Relaxed structures from a DFT study of Sb substituting for Si at the coincidence interface of C54 TiSi2(001) with N-terminated TiN(111)

They can include metastable forms and reference structures, such as a clean host or a free molecule. Learned potentials proposed many of the starting structures, and made any amorphous part.

A slab (N76SbSi79Ti97), relaxed in r2SCAN with the first 59 atoms held:
253
Lattice="11.873 4.1324 0 2.3153 12.3972 0 0 0 33.91" pbc="T T F"
Ti 6.746 12.921 12.448
Ti 1.578 0.713 12.522
Ti 6.043 2.951 12.542
Ti 7.681 5.336 12.515
Ti 4.798 5.538 12.549
Ti 12.162 7.48 12.549
Ti 9.275 7.725 12.517
Ti 6.421 7.929 12.505
Ti 3.5 8.15 12.505
Ti 7.993 10.312 12.549
Ti 5.175 10.5 12.481
Ti 3.167 3.127 12.57
Ti 10.599 5.1 12.567
Ti 1.856 5.755 12.616
Ti 10.864 10.109 12.579
Ti 2.295 10.737 12.608
Ti 12.488 12.507 12.615
Ti 9.603 12.75 12.583
Ti 11.27 15.127 12.567
N 4.554 2.164 13.589
N 1.678 2.338 13.645
N 10.671 6.753 13.614
N 7.794 7.007 13.595
N 2.052 7.411 13.627
N 6.182 4.607 13.705
N 6.521 9.55 13.667
N 10.901 11.841 13.749
N 5.36 12.186 13.702
N 9.073 4.479 13.825
N 9.327 9.389 13.814
N 3.772 9.729 13.78
N 8.017 12.063 13.768
N 2.46 12.357 13.805
N 9.78 14.42 13.758
N 12.162 9.112 13.855
N 12.675 14.261 13.866
N 3.288 4.793 14.218
N 4.884 7.175 14.187
Si 6.691 12.444 15.05
Si 4.202 8.616 15.145
Ti 4.228 11.303 15.128
Ti 9.151 11.1 15.164
Ti 4.386 2.995 15.349
Si 9.044 5.598 15.298
Si 4.327 5.831 15.348
Ti 6.818 7.095 15.321
Ti 11.35 15.359 15.311
Si 1.913 1.937 15.376
Si 6.701 4.378 15.406
Ti 11.506 7.205 15.37
Si 9.211 8.439 15.38
Si 6.61 9.917 15.395
Si 11.436 12.152 15.444
Si 13.279 13.705 15.445
Si 9.079 14.273 15.39
Si 11.72 4.642 15.452
Ti 1.909 7.104 15.523
Si 11.635 9.757 15.483
Si 2.072 4.324 15.581
N 0.057 0.026 6.52
N 4.558 2.206 6.512
N 1.672 2.425 6.52
N 9.057 4.37 6.523
N 6.173 4.591 6.523
N 3.288 4.813 6.53
N 10.67 6.77 6.522
N 7.788 6.981 6.512
N 4.9 7.196 6.518
N 2.019 7.417 6.543
N 12.283 9.168 6.538
N 9.409 9.379 6.518
N 6.522 9.592 6.504
N 3.632 9.807 6.517
N 11.026 11.769 6.539
N 8.145 11.99 6.509
N 5.254 12.208 6.5
N 12.634 14.158 6.536
N 9.763 14.379 6.526
Ti 3.053 1.476 7.331
Ti 12.047 5.822 7.35
Ti 9.166 6.039 7.343
Ti 6.284 6.261 7.342
Ti 7.902 8.651 7.332
Ti 5.017 8.867 7.333
Ti 9.516 11.044 7.348
Ti 6.636 11.263 7.318
Ti 3.754 11.476 7.332
Ti 8.251 13.658 7.337
Ti 7.55 3.651 7.351
Ti 4.666 3.869 7.351
Ti 1.787 4.086 7.361
Ti 3.4 6.478 7.363
Ti 10.783 8.431 7.354
Ti 2.137 9.083 7.37
Ti 12.395 10.827 7.383
Ti 11.133 13.433 7.368
Ti 12.748 15.825 7.355
N 1.559 0.751 8.874
N 6.064 2.924 8.876
N 3.172 3.153 8.881
N 10.56 5.099 8.886
N 7.686 5.311 8.88
N 4.786 5.532 8.894
N 1.904 5.752 8.906
N 12.167 7.501 8.886
N 9.288 7.712 8.881
N 6.401 7.917 8.867
N 3.519 8.138 8.885
N 10.9 10.106 8.91
N 8.028 10.32 8.868
N 5.136 10.54 8.858
N 2.256 10.748 8.89
N 12.513 12.495 8.912
N 9.646 12.714 8.892
N 6.759 12.938 8.865
N 11.266 15.103 8.901
Ti 4.561 2.233 10.02
Ti 1.671 2.424 10.042
Ti 9.066 4.371 10.035
Ti 10.676 6.762 10.037
Ti 7.778 6.968 10.024
Ti 4.897 7.191 10.023
Ti 9.405 9.376 10.03
Ti 6.517 9.589 10.017
Ti 3.638 9.8 10.036
Ti 8.146 11.988 10.008
Ti 5.249 12.2 9.986
Ti 9.763 14.391 10.037
Ti 6.174 4.595 10.07
Ti 3.294 4.816 10.069
Ti 2.022 7.402 10.095
Ti 12.288 9.165 10.065
Ti 11.026 11.773 10.091
Ti 2.378 12.409 10.06
Ti 12.65 14.152 10.068
N 6.644 11.252 11.228
N 3.058 1.486 11.259
N 7.57 3.651 11.299
N 4.665 3.881 11.309
N 1.793 4.09 11.321
N 12.067 5.813 11.29
N 9.186 6.041 11.294
N 6.272 6.252 11.291
N 3.397 6.466 11.327
N 10.784 8.451 11.298
N 7.893 8.651 11.267
N 5.026 8.847 11.256
N 2.135 9.081 11.327
N 9.499 11.059 11.323
N 3.772 11.46 11.295
N 11.129 13.45 11.332
N 8.259 13.67 11.264
N 12.772 15.82 11.328
N 12.388 10.828 11.353
Ti 3.097 9.142 17.375
Ti 7.901 9.154 17.427
Si 3.059 11.849 17.444
Si 7.864 11.909 17.404
Ti 5.545 13.341 17.393
Ti 10.285 5.034 17.459
Ti 5.527 5.076 17.514
Si 3.235 6.417 17.537
Si 5.5 7.813 17.5
Si 10.286 10.536 17.513
Si 5.514 10.648 17.457
Ti 10.244 13.297 17.456
Si 12.648 14.768 17.52
Si 5.585 2.339 17.598
Si 0.864 2.352 17.593
Si 3.188 3.646 17.587
Si 7.85 3.64 17.563
Si 7.986 6.45 17.558
Si 10.257 7.735 17.559
Ti 12.715 9.175 17.664
Si 12.586 11.851 17.697
Si 7.972 10.563 19.539
Ti 0.793 0.861 19.606
Si 10.179 3.674 19.65
Si 10.332 6.423 19.643
Si 3.181 7.775 19.628
Si 7.882 7.785 19.63
Ti 5.542 9.219 19.626
Ti 10.328 9.166 19.635
Si 3.198 10.548 19.577
Si 5.465 11.931 19.562
Si 10.265 11.898 19.647
Si 3.21 2.285 19.736
Si 0.838 3.572 19.739
Si 5.45 3.632 19.728
Ti 3.186 5.048 19.664
Ti 7.879 5.057 19.715
Si 5.538 6.517 19.686
Ti 7.851 13.281 19.655
Ti 12.625 13.354 19.676
Si 10.232 14.714 19.694
Si 12.76 10.595 19.782
Si 2.154 8.66 21.639
Ti 6.796 11.213 21.647
Si 11.399 5.497 21.707
Si 11.557 8.588 21.703
Si 9.127 9.829 21.749
Si 4.273 12.553 21.687
Ti 13.774 15.341 21.722
Si 2.014 5.436 21.848
Si 6.639 5.845 21.83
Ti 9.11 7.099 21.78
Si 6.813 8.574 21.779
Si 4.364 9.989 21.808
Si 9.1 12.594 21.779
Si 6.511 13.727 21.839
Si 11.395 14.003 21.85
Ti 6.668 3.015 21.925
Si 9.084 4.399 21.861
Si 4.365 4.597 21.889
Ti 11.5 11.251 21.886
Ti 1.937 2.85 22.038
Ti 4.325 7.228 21.997
Si 4.321 2.886 23.544
Si 11.222 7.024 23.503
Si 1.827 7.176 23.459
Si 6.8 4.719 23.89
Si 9.185 8.546 23.875
Si 11.756 9.706 23.93
Si 1.959 9.835 23.859
Si 7.122 9.967 23.882
Ti 9.432 11.172 23.925
Ti 5.26 11.982 23.9
Si 9.22 13.741 23.866
Si 11.472 4.03 23.978
Si 9.022 5.757 24.017
Ti 6.799 7.331 24.023
Si 4.89 9.164 24.027
Ti 11.326 15.404 24.035
Si 11.599 12.784 24.086
Ti 2.812 4.89 24.263
Si 1.357 2.75 24.801
Si 5.053 5.662 25.433
Ti 3.248 7.795 25.396
Si 7.519 12.851 25.437
Ti 5.958 3.07 25.488
Si 3.629 10.335 25.628
Ti 10.954 8.229 25.782
Si 3.383 12.766 25.779
Ti 10.366 4.974 26.053
Ti 7.593 5.595 26.13
Si 8.218 8.337 26.065
Ti 10.172 13.126 26.143
Ti 12.931 14.495 26.147
Si 10.839 10.617 26.363
Si 8.474 10.815 26.413
Si 12.682 12.059 26.428
Si 8.38 3.226 26.626
Sb 9.495 6.937 27.842

A slab (N76SbSi79Ti97), relaxed in r2SCAN with the first 59 atoms held:
253
Lattice="11.873 4.1324 0 2.3153 12.3972 0 0 0 33.91" pbc="T T F"
Ti 6.746 12.921 12.448
Ti 1.578 0.713 12.522
Ti 6.043 2.951 12.542
Ti 7.681 5.336 12.515
Ti 4.798 5.538 12.549
Ti 12.162 7.48 12.549
Ti 9.275 7.725 12.517
Ti 6.421 7.929 12.505
Ti 3.5 8.15 12.505
Ti 7.993 10.312 12.549
Ti 5.175 10.5 12.481
Ti 3.167 3.127 12.57
Ti 10.599 5.1 12.567
Ti 1.856 5.755 12.616
Ti 10.864 10.109 12.579
Ti 2.295 10.737 12.608
Ti 12.488 12.507 12.615
Ti 9.603 12.75 12.583
Ti 11.27 15.127 12.567
N 4.554 2.164 13.589
N 1.678 2.338 13.645
N 10.671 6.753 13.614
N 7.794 7.007 13.595
N 2.052 7.411 13.627
N 6.182 4.607 13.705
N 6.521 9.55 13.667
N 10.901 11.841 13.749
N 5.36 12.186 13.702
N 9.073 4.479 13.825
N 9.327 9.389 13.814
N 3.772 9.729 13.78
N 8.017 12.063 13.768
N 2.46 12.357 13.805
N 9.78 14.42 13.758
N 12.162 9.112 13.855
N 12.675 14.261 13.866
N 3.288 4.793 14.218
N 4.884 7.175 14.187
Si 6.691 12.444 15.05
Si 4.202 8.616 15.145
Ti 4.228 11.303 15.128
Ti 9.151 11.1 15.164
Ti 4.386 2.995 15.349
Si 9.044 5.598 15.298
Si 4.327 5.831 15.348
Ti 6.818 7.095 15.321
Ti 11.35 15.359 15.311
Si 1.913 1.937 15.376
Si 6.701 4.378 15.406
Ti 11.506 7.205 15.37
Si 9.211 8.439 15.38
Si 6.61 9.917 15.395
Si 11.436 12.152 15.444
Si 13.279 13.705 15.445
Si 9.079 14.273 15.39
Si 11.72 4.642 15.452
Ti 1.909 7.104 15.523
Si 11.635 9.757 15.483
Si 2.072 4.324 15.581
N 0.057 0.026 6.519
N 4.558 2.206 6.512
N 1.672 2.425 6.52
N 9.057 4.37 6.523
N 6.173 4.591 6.523
N 3.288 4.813 6.53
N 10.67 6.77 6.522
N 7.788 6.981 6.512
N 4.9 7.196 6.518
N 2.019 7.417 6.542
N 12.283 9.168 6.538
N 9.408 9.379 6.518
N 6.522 9.592 6.503
N 3.632 9.807 6.517
N 11.026 11.769 6.539
N 8.145 11.99 6.509
N 5.254 12.208 6.5
N 12.634 14.158 6.536
N 9.763 14.379 6.526
Ti 3.053 1.476 7.331
Ti 12.047 5.822 7.35
Ti 9.166 6.039 7.343
Ti 6.284 6.261 7.342
Ti 7.902 8.651 7.332
Ti 5.017 8.867 7.333
Ti 9.516 11.044 7.348
Ti 6.636 11.263 7.318
Ti 3.754 11.476 7.332
Ti 8.251 13.658 7.337
Ti 7.55 3.651 7.351
Ti 4.666 3.869 7.351
Ti 1.787 4.086 7.361
Ti 3.4 6.478 7.363
Ti 10.783 8.431 7.354
Ti 2.137 9.083 7.37
Ti 12.395 10.827 7.383
Ti 11.133 13.433 7.368
Ti 12.748 15.825 7.355
N 1.559 0.751 8.874
N 6.064 2.924 8.876
N 3.172 3.153 8.881
N 10.56 5.099 8.886
N 7.686 5.311 8.88
N 4.786 5.532 8.894
N 1.904 5.752 8.906
N 12.167 7.501 8.886
N 9.288 7.712 8.881
N 6.401 7.917 8.867
N 3.519 8.138 8.885
N 10.9 10.107 8.91
N 8.028 10.32 8.868
N 5.136 10.54 8.857
N 2.256 10.748 8.89
N 12.513 12.495 8.912
N 9.646 12.714 8.892
N 6.759 12.938 8.865
N 11.266 15.103 8.901
Ti 4.561 2.233 10.02
Ti 1.672 2.425 10.043
Ti 9.066 4.372 10.035
Ti 10.676 6.763 10.037
Ti 7.778 6.968 10.024
Ti 4.897 7.191 10.023
Ti 9.405 9.376 10.03
Ti 6.517 9.589 10.017
Ti 3.638 9.8 10.036
Ti 8.146 11.988 10.008
Ti 5.249 12.2 9.986
Ti 9.764 14.391 10.037
Ti 6.174 4.596 10.07
Ti 3.294 4.816 10.069
Ti 2.022 7.402 10.095
Ti 12.289 9.165 10.065
Ti 11.026 11.773 10.091
Ti 2.378 12.409 10.059
Ti 12.65 14.152 10.068
N 6.644 11.252 11.228
N 3.058 1.486 11.259
N 7.57 3.651 11.299
N 4.665 3.881 11.309
N 1.793 4.09 11.321
N 12.067 5.813 11.29
N 9.186 6.041 11.294
N 6.272 6.252 11.291
N 3.397 6.466 11.327
N 10.784 8.451 11.298
N 7.893 8.651 11.267
N 5.026 8.847 11.256
N 2.135 9.081 11.327
N 9.499 11.059 11.323
N 3.772 11.46 11.295
N 11.129 13.45 11.332
N 8.259 13.67 11.264
N 12.772 15.82 11.328
N 12.388 10.829 11.353
Ti 3.097 9.143 17.373
Ti 7.9 9.151 17.43
Si 3.06 11.848 17.445
Si 7.864 11.903 17.406
Ti 5.545 13.336 17.391
Ti 10.285 5.035 17.46
Ti 5.527 5.076 17.515
Si 3.236 6.417 17.536
Si 5.5 7.81 17.509
Si 10.284 10.533 17.51
Si 5.515 10.641 17.461
Ti 10.244 13.299 17.455
Si 12.646 14.772 17.52
Si 5.587 2.343 17.597
Si 0.861 2.351 17.588
Si 3.19 3.649 17.583
Si 7.851 3.646 17.569
Si 7.985 6.448 17.567
Si 10.253 7.73 17.559
Ti 12.715 9.177 17.66
Si 12.585 11.851 17.693
Si 7.961 10.56 19.548
Ti 0.796 0.865 19.602
Si 3.186 7.778 19.618
Si 7.879 7.783 19.642
Ti 5.537 9.216 19.64
Ti 10.32 9.166 19.63
Si 3.195 10.553 19.581
Si 5.466 11.926 19.566
Si 10.262 11.895 19.642
Si 3.212 2.284 19.714
Si 0.828 3.575 19.723
Si 5.45 3.634 19.727
Si 10.185 3.672 19.652
Ti 3.189 5.047 19.661
Ti 7.88 5.056 19.736
Si 10.331 6.42 19.654
Si 5.545 6.508 19.695
Ti 7.852 13.281 19.652
Ti 12.62 13.354 19.666
Si 10.232 14.715 19.694
Si 12.756 10.599 19.774
Si 2.144 8.659 21.621
Si 11.398 5.484 21.706
Si 11.559 8.612 21.688
Si 9.117 9.823 21.741
Ti 6.793 11.221 21.668
Si 4.279 12.532 21.681
Ti 13.771 15.342 21.74
Si 2.012 5.447 21.83
Ti 9.106 7.088 21.799
Si 6.807 8.573 21.803
Si 4.347 9.984 21.82
Si 9.097 12.595 21.771
Si 6.52 13.745 21.815
Si 11.394 13.993 21.848
Ti 6.664 3.009 21.918
Si 9.092 4.396 21.885
Si 4.35 4.597 21.917
Si 6.618 5.829 21.869
Ti 11.492 11.248 21.884
Ti 1.944 2.849 21.977
Ti 4.326 7.239 21.966
Si 1.834 7.179 23.443
Si 11.322 7.068 23.461
Si 4.267 2.853 23.571
Si 1.959 9.78 23.843
Si 6.924 4.66 23.893
Si 9.171 8.549 23.886
Si 11.756 9.709 23.942
Si 7.114 9.966 23.906
Ti 9.41 11.173 23.906
Ti 5.259 12.137 23.95
Si 9.217 13.747 23.857
Ti 6.799 7.309 24.033
Ti 11.356 15.37 24.033
Si 9.094 5.726 24.05
Si 4.857 9.236 24.087
Si 11.569 12.762 24.094
Si 13.87 16.314 24.097
Ti 2.819 4.915 24.231
Si 1.606 2.691 24.621
Ti 3.111 7.957 25.441
Si 7.499 12.862 25.42
Ti 5.943 3.069 25.493
Si 3.55 10.529 25.639
Si 1.123 0.582 25.825
Ti 11.049 8.133 25.777
Sb 4.855 5.782 25.962
Si 8.294 8.234 26.1
Ti 10.111 13.062 26.139
Ti 12.84 14.355 26.108
Ti 10.373 4.866 26.158
Ti 7.642 5.556 26.166
Si 10.755 10.527 26.337
Si 8.397 10.775 26.355
Si 12.581 11.971 26.475
Si 8.36 3.164 26.643
Si 9.572 6.838 27.415

A slab (N76SbSi79Ti97), relaxed in r2SCAN with the first 59 atoms held:
253
Lattice="11.873 4.1324 0 2.3153 12.3972 0 0 0 33.91" pbc="T T F"
Ti 6.746 12.921 12.448
Ti 1.578 0.713 12.522
Ti 6.043 2.951 12.542
Ti 7.681 5.336 12.515
Ti 4.798 5.538 12.549
Ti 12.162 7.48 12.549
Ti 9.275 7.725 12.517
Ti 6.421 7.929 12.505
Ti 3.5 8.15 12.505
Ti 7.993 10.312 12.549
Ti 5.175 10.5 12.481
Ti 3.167 3.127 12.57
Ti 10.599 5.1 12.567
Ti 1.856 5.755 12.616
Ti 10.864 10.109 12.579
Ti 2.295 10.737 12.608
Ti 12.488 12.507 12.615
Ti 9.603 12.75 12.583
Ti 11.27 15.127 12.567
N 4.554 2.164 13.589
N 1.678 2.338 13.645
N 10.671 6.753 13.614
N 7.794 7.007 13.595
N 2.052 7.411 13.627
N 6.182 4.607 13.705
N 6.521 9.55 13.667
N 10.901 11.841 13.749
N 5.36 12.186 13.702
N 9.073 4.479 13.825
N 9.327 9.389 13.814
N 3.772 9.729 13.78
N 8.017 12.063 13.768
N 2.46 12.357 13.805
N 9.78 14.42 13.758
N 12.162 9.112 13.855
N 12.675 14.261 13.866
N 3.288 4.793 14.218
N 4.884 7.175 14.187
Si 6.691 12.444 15.05
Si 4.202 8.616 15.145
Ti 4.228 11.303 15.128
Ti 9.151 11.1 15.164
Ti 4.386 2.995 15.349
Si 9.044 5.598 15.298
Si 4.327 5.831 15.348
Ti 6.818 7.095 15.321
Ti 11.35 15.359 15.311
Si 1.913 1.937 15.376
Si 6.701 4.378 15.406
Ti 11.506 7.205 15.37
Si 9.211 8.439 15.38
Si 6.61 9.917 15.395
Si 11.436 12.152 15.444
Si 13.279 13.705 15.445
Si 9.079 14.273 15.39
Si 11.72 4.642 15.452
Ti 1.909 7.104 15.523
Si 11.635 9.757 15.483
Si 2.072 4.324 15.581
N 0.057 0.026 6.519
N 4.558 2.206 6.512
N 1.672 2.425 6.52
N 9.057 4.37 6.523
N 6.173 4.59 6.523
N 3.288 4.813 6.53
N 10.67 6.77 6.522
N 7.788 6.981 6.512
N 4.901 7.196 6.518
N 2.019 7.417 6.542
N 12.283 9.168 6.538
N 9.409 9.379 6.518
N 6.522 9.592 6.503
N 3.632 9.807 6.517
N 11.026 11.769 6.539
N 8.145 11.99 6.509
N 5.254 12.208 6.5
N 12.634 14.158 6.536
N 9.763 14.379 6.526
Ti 3.053 1.476 7.331
Ti 12.047 5.822 7.349
Ti 9.166 6.039 7.343
Ti 6.284 6.261 7.342
Ti 7.902 8.651 7.332
Ti 5.017 8.867 7.333
Ti 9.516 11.044 7.348
Ti 6.636 11.263 7.318
Ti 3.754 11.476 7.332
Ti 8.251 13.658 7.337
Ti 7.55 3.651 7.351
Ti 4.667 3.869 7.351
Ti 1.787 4.086 7.361
Ti 3.4 6.478 7.363
Ti 10.783 8.431 7.354
Ti 2.137 9.083 7.37
Ti 12.395 10.827 7.383
Ti 11.133 13.433 7.368
Ti 12.748 15.825 7.355
N 1.559 0.751 8.874
N 6.064 2.924 8.876
N 3.172 3.153 8.881
N 10.56 5.099 8.886
N 7.687 5.311 8.88
N 4.787 5.532 8.894
N 1.904 5.752 8.906
N 12.167 7.501 8.886
N 9.288 7.712 8.881
N 6.401 7.917 8.867
N 3.519 8.138 8.885
N 10.9 10.107 8.91
N 8.028 10.32 8.868
N 5.136 10.54 8.858
N 2.256 10.748 8.89
N 12.513 12.495 8.912
N 9.646 12.714 8.892
N 6.759 12.938 8.865
N 11.266 15.103 8.901
Ti 4.561 2.233 10.02
Ti 1.672 2.425 10.042
Ti 9.067 4.372 10.035
Ti 10.676 6.762 10.037
Ti 7.778 6.968 10.024
Ti 4.897 7.191 10.023
Ti 9.405 9.376 10.03
Ti 6.518 9.589 10.017
Ti 3.638 9.8 10.036
Ti 8.146 11.988 10.008
Ti 5.249 12.2 9.986
Ti 9.764 14.391 10.037
Ti 6.174 4.595 10.07
Ti 3.294 4.816 10.069
Ti 2.022 7.402 10.095
Ti 12.289 9.165 10.065
Ti 11.026 11.773 10.091
Ti 2.379 12.409 10.06
Ti 12.65 14.152 10.068
N 6.644 11.252 11.228
N 3.058 1.486 11.259
N 7.57 3.651 11.299
N 4.665 3.881 11.309
N 1.793 4.09 11.32
N 12.067 5.813 11.29
N 9.186 6.041 11.294
N 6.272 6.252 11.291
N 3.397 6.466 11.327
N 10.784 8.451 11.299
N 7.893 8.651 11.267
N 5.026 8.847 11.256
N 2.135 9.08 11.327
N 9.499 11.059 11.322
N 3.772 11.46 11.295
N 11.129 13.45 11.332
N 8.259 13.67 11.264
N 12.772 15.82 11.328
N 12.388 10.828 11.353
Ti 3.094 9.137 17.377
Ti 7.899 9.15 17.422
Si 3.057 11.848 17.441
Si 7.862 11.906 17.397
Ti 5.543 13.34 17.391
Ti 10.284 5.031 17.457
Ti 5.525 5.074 17.514
Si 3.234 6.416 17.542
Si 5.497 7.808 17.498
Si 10.285 10.531 17.515
Si 5.51 10.649 17.454
Ti 10.241 13.295 17.457
Si 12.645 14.763 17.524
Si 5.582 2.339 17.593
Si 0.866 2.351 17.597
Si 3.185 3.645 17.589
Si 7.849 3.642 17.563
Si 7.984 6.443 17.555
Si 10.257 7.734 17.559
Ti 12.712 9.17 17.665
Si 12.583 11.848 17.701
Si 7.969 10.56 19.526
Ti 0.797 0.855 19.608
Si 10.184 3.677 19.65
Si 10.338 6.418 19.64
Si 3.168 7.776 19.647
Si 7.885 7.781 19.621
Ti 5.535 9.218 19.618
Ti 10.333 9.163 19.644
Si 3.188 10.546 19.568
Si 5.448 11.93 19.561
Si 10.258 11.902 19.647
Ti 7.844 13.281 19.643
Si 3.202 2.283 19.74
Si 0.833 3.571 19.749
Si 5.446 3.631 19.723
Ti 3.181 5.044 19.67
Ti 7.881 5.054 19.721
Si 5.532 6.514 19.686
Ti 12.625 13.349 19.689
Si 10.225 14.713 19.692
Si 12.764 10.586 19.784
Ti 6.791 11.21 21.625
Si 11.411 5.503 21.694
Si 11.552 8.575 21.731
Si 2.139 8.65 21.682
Si 9.123 9.835 21.745
Si 4.257 12.546 21.724
Ti 13.765 15.328 21.72
Si 6.639 5.838 21.827
Ti 9.109 7.107 21.77
Si 6.809 8.566 21.751
Si 4.337 9.995 21.779
Si 9.081 12.612 21.773
Si 6.513 13.715 21.826
Si 11.386 14.032 21.844
Ti 6.667 3.026 21.92
Si 9.088 4.393 21.878
Si 4.365 4.587 21.888
Si 2.01 5.431 21.862
Ti 11.485 11.243 21.869
Ti 4.32 7.217 22.01
Ti 1.93 2.848 22.059
Si 4.329 2.861 23.537
Si 1.785 7.158 23.51
Si 11.175 6.971 23.55
Si 11.503 4.065 23.931
Si 6.801 4.732 23.906
Si 9.18 8.576 23.865
Si 11.672 9.742 23.935
Si 1.888 9.86 23.943
Si 7.121 9.942 23.85
Ti 9.352 11.204 23.916
Ti 5.391 12.006 23.904
Si 9.195 13.79 23.865
Si 8.991 5.759 23.979
Ti 6.806 7.345 23.993
Si 4.905 9.138 23.952
Si 11.502 12.748 23.976
Ti 11.347 15.423 24.095
Ti 2.824 4.85 24.267
Si 1.22 2.786 24.961
Si 5.052 5.694 25.418
Ti 3.267 7.834 25.381
Ti 5.931 3.119 25.492
Si 7.559 12.878 25.456
Si 3.793 10.331 25.597
Si 3.477 12.712 25.708
Ti 10.893 8.332 25.835
Ti 10.601 5.332 25.898
Ti 7.613 5.723 26.127
Si 8.233 8.348 26.075
Ti 10.181 13.111 26.095
Si 12.697 12.286 26.206
Ti 13.254 14.821 26.261
Si 10.913 10.711 26.417
Si 8.536 10.824 26.442
Sb 8.44 3.284 26.987
Si 9.474 6.984 27.456
